First-principles data

Crystal & Symmetry & Method & Specific heat at constant volume at 298 K [kJ/(kg K)] \\
\hline
rhombohedral TlTmSe2 & No. 166 & r²SCAN+rVV10 & 0.183 \\